DFT results

When CdThBr6 [#12] is calculated with rVV10, the Hill shear modulus is 9.64 GPa, the Hill-averaged Young's modulus is 24.94 GPa and the ν_H is 0.294. When Bi2SbAsSe2Te4 [Pm] is calculated with rVV10, the Hill shear modulus is 19.60 GPa, the Hill-averaged Young's modulus is 49.33 GPa, the highest phonon frequency at q = 0 for the cell used in the calculation is 168.0 cm^-1, the mixing energy relative to BiSbSeTe2 and BiAsSeTe2 in the P2/m structure is -0.430 meV per atom and the ν_H is 0.259. When HfZrGe2As2 [P4mm] is calculated with MACE-MPA-0 (machine-learned potential), the Hill shear modulus is 57.90 GPa, the Hill-averaged Young's modulus is 148.4 GPa, the C11 is 215.6 GPa, the C12 is 75.22 GPa, the C13 is 63.49 GPa and the C33 is 187.4 GPa. We ran DFT (PBEsol) on HgCdS2 [P3m1] and found that its Hill shear modulus is 16.45 GPa, its Hill-averaged Young's modulus is 45.25 GPa, its C11 is 84.74 GPa, its C12 is 52.94 GPa and its C13 is 44.38 GPa. We ran PET-MAD-S 1.6 (machine-learned potential) on Hg3Zn2Se5 [#160] and found that its Hill shear modulus is 17.95 GPa, its Hill-averaged Young's modulus is 48.17 GPa, its C11 is 75.05 GPa, its C12 is 36.41 GPa, its C13 is 34.73 GPa and its C33 is 97.57 GPa. We ran PET-MAD-S 1.6 (machine-learned potential) on La2Pt4ZnAg3 [#21] and found that its Hill shear modulus is 25.30 GPa, its Hill-averaged Young's modulus is 70.45 GPa, its highest phonon frequency at q = 0 for the cell used in the calculation is 182.3 cm^-1, its mixing energy relative to LaPt2Zn2 and LaPt2Ag2 in the I4/mmm structure is 10.1 meV per atom, its ν_H is 0.392 and its longitudinal wave speed c_L in a polycrystal is 3.486 km/s. When Ca2RuGaN [#123] is calculated with PET-OMat-S (machine-learned potential), the Hill shear modulus is 44.31 GPa, the Hill-averaged Young's modulus is 112.2 GPa, the C11 is 132.8 GPa, the C12 is 12.02 GPa, the C13 is 44.75 GPa and the C33 is 336.7 GPa. We ran PET-MAD-S 1.6+D3(BJ) (machine-learned potential) on Ag3TaSe4 [P-43m] and found that its Hill shear modulus is 9.09 GPa, its Hill-averaged Young's modulus is 23.90 GPa, its C11 is 46.53 GPa, its C12 is 8.98 GPa, its C44 is 5.33 GPa and its ν_H is 0.315. When RbGaBr6 [#1] is calculated with DFT (PBEsol), the Hill shear modulus is 2.36 GPa, the Hill-averaged Young's modulus is 6.17 GPa, the ν_H is 0.309, the longitudinal wave speed c_L in a polycrystal is 1.570 km/s and the transverse sound velocity v_t of the polycrystalline aggregate is 0.825 km/s. We ran DFT (PBEsol) on As2SO6 [#15] and found that its Hill shear modulus is 7.47 GPa, its Hill-averaged Young's modulus is 19.49 GPa, its ν_H is 0.305, its longitudinal wave speed c_L in a polycrystal is 2.645 km/s and its transverse sound velocity v_t of the polycrystalline aggregate is 1.401 km/s. When NaLiCuPS4 [#82] is calculated with HSEsol, the Hill shear modulus is 16.37 GPa, the Hill-averaged Young's modulus is 43.62 GPa, the C11 is 76.64 GPa, the C12 is 35.43 GPa, the C13 is 38.23 GPa and the C33 is 40.54 GPa. When Sc3YAl2N6 [#164] is calculated with PET-OMAD-S (machine-learned potential), the Hill shear modulus is 127.3 GPa, the Hill-averaged Young's modulus is 315.9 GPa, the C11 is 377.3 GPa, the C12 is 126.6 GPa, the C13 is 97.62 GPa and the C33 is 432.2 GPa. When V4ZnSnC2 [P-6m2] is calculated with PET-MAD-S 1.6 (machine-learned potential), the Hill shear modulus is 85.94 GPa, the Hill-averaged Young's modulus is 214.8 GPa, the C11 is 263.5 GPa, the C12 is 78.54 GPa, the C13 is 100.1 GPa and the C33 is 208.2 GPa. When Ag2GeTe2S [#36] is calculated with MACE-MPA-0 (machine-learned potential), the Hill shear modulus is 9.55 GPa, the Hill-averaged Young's modulus is 26.38 GPa, the highest phonon frequency at q = 0 for the cell used in the calculation is 266.1 cm^-1, the mixing energy relative to Ag2GeS3 and Ag2GeTe3 in the Cmc21 structure is 20.8 meV per atom, the ν_H is 0.381 and the longitudinal wave speed c_L in a polycrystal is 3.009 km/s. When Sr2YScPt4Zn2 [#21] is calculated with PET-MAD-S 1.6 (machine-learned potential), the Hill shear modulus is 27.32 GPa, the Hill-averaged Young's modulus is 73.43 GPa, the highest phonon frequency at q = 0 for the cell used in the calculation is 233.8 cm^-1, the mixing energy relative to SrScPt2Zn and SrYPt2Zn in the I-4m2 structure is 3.353 meV per atom, the ν_H is 0.344 and the longitudinal wave speed c_L in a polycrystal is 3.532 km/s. We ran DFT (PBEsol) on SrAuO2 [#12] and found that its Hill shear modulus is 34.48 GPa, its Hill-averaged Young's modulus is 91.94 GPa, its ν_H is 0.333, its longitudinal wave speed c_L in a polycrystal is 4.040 km/s and its transverse sound velocity v_t of the polycrystalline aggregate is 2.021 km/s. When In2Ga2AlAs2Sb3 [#8] is calculated with MACE-MPA-0+D3(BJ) (machine-learned potential), the Hill shear modulus is 23.13 GPa, the Hill-averaged Young's modulus is 60.74 GPa, the highest phonon frequency at q = 0 for the cell used in the calculation is 316.3 cm^-1, the mixing energy relative to Ga4AlAs2Sb3 and In4AlAs2Sb3 in the Cm structure is 3.980 meV per atom, the ν_H is 0.313 and the estimated Vickers hardness (empirical correlation) is 3.493 GPa. When Sr6AsN [#12] is calculated with PET-MAD-S 1.6 (machine-learned potential), the Hill shear modulus is 12.10 GPa, the Hill-averaged Young's modulus is 30.23 GPa, the ν_H is 0.249, the longitudinal wave speed c_L in a polycrystal is 3.360 km/s, the transverse sound velocity v_t of the polycrystalline aggregate is 1.943 km/s and the Θ_D (elastic) is 188.1 K. When Cs2GeCl5Br [#107] is calculated with DFT (PBEsol), the Hill shear modulus is 6.14 GPa, the Hill-averaged Young's modulus is 15.57 GPa, the C11 is 20.75 GPa, the C12 is 5.45 GPa and the C13 is 7.94 GPa. When ZrCdGa2 [#123] is calculated with PET-OMat-S (machine-learned potential), the Hill shear modulus is 44.28 GPa, the Hill-averaged Young's modulus is 113.9 GPa, the C11 is 136.9 GPa, the C12 is 75.12 GPa, the C13 is 53.11 GPa and the C33 is 163.9 GPa. When Ba2Mg3CdSb4 [#21] is calculated with DFT (PBEsol), the Hill shear modulus is 17.72 GPa, the Hill-averaged Young's modulus is 45.97 GPa, the highest phonon frequency at q = 0 for the cell used in the calculation is 281.4 cm^-1, the mixing energy relative to BaMg2Sb2 and BaCd2Sb2 in the I4/mmm structure is -5.656 meV per atom, the ν_H is 0.297 and the longitudinal wave speed c_L in a polycrystal is 3.403 km/s. We ran DFT (r2SCAN) on MgNi2O3 [#12] and found that its Hill shear modulus is 113.1 GPa, its Hill-averaged Young's modulus is 285.3 GPa, its maximum spin magnetic moment on a single atom is 1.612 μB, its ν_H is 0.261, its longitudinal wave speed c_L in a polycrystal is 7.784 km/s and its transverse sound velocity v_t of the polycrystalline aggregate is 4.426 km/s. We ran PET-OMAD-S (machine-learned potential) on CuBS2 [#4] and found that its Hill shear modulus is 40.13 GPa, its Hill-averaged Young's modulus is 101.2 GPa, its ν_H is 0.260, its longitudinal wave speed c_L in a polycrystal is 5.706 km/s, its transverse sound velocity v_t of the polycrystalline aggregate is 3.248 km/s and its Θ_D (elastic) is 434.8 K. We ran PET-OMat-S (machine-learned potential) on LaAuZn2Ga [Imm2] and found that its Hill shear modulus is 23.54 GPa, its Hill-averaged Young's modulus is 64.00 GPa, its ν_H is 0.359, its longitudinal wave speed c_L in a polycrystal is 3.521 km/s, its transverse sound velocity v_t of the polycrystalline aggregate is 1.650 km/s and its Θ_D (elastic) is 201.8 K.